[HSE06] diamond cubic Si (Fd3̄m), interstitial vanadium, charge +2, spin 3/2, about Td symmetry, nucleus: Si with 4 Si at 2.36 to 2.42 Å and 1 V at 2.76 Å, 2.76 Å from the atom with the most spin, mean of 6 alike: integrated spin magnetization in the atom's Voronoi volume = 0.060 electrons, l = 1 component of the spin population in the atom's PAW sphere = 0.019 electrons